| formula | case | theory | remark | isotropic hyperfine coupling constant of ¹⁷⁷Hf [MHz] | ¹⁷⁷Hf anisotropic hyperfine parameter b (A∥ = a + 2b) [MHz] |
|---|---|---|---|---|---|
| m-hafnium(IV) oxide | missing O atom next to Hf-site Nb, charge -3, spin 1, on the O site with 3 Hf at a mean 2.08 Å, about C1 symmetry, nucleus: Hf with 6 O at 2.06 to 2.36 Å, 2.87 Å from the atom with the most spin | DD-PBE0 on HSE06 geometries | hardly checked against measurements for such a metal; the ground state is unsure; the isotropic part lacks core polarization | -2.74 | 1.70 |